According to DFT-PBEsol, the band of the Ge-H stretch of GeH bonded to three Si (2 modes per cell) at the reacting site before the step H* + H* → H2(g) (at neighbouring atoms of two dimers in one row (Ge-H and Ge-H)) on otherwise clean Si(001)-2×1 (2.4 nm² cell) (remark: not checked against measurements) has an integrated IR absorption intensity per cell, polarised along the surface normal of 35 km/mol.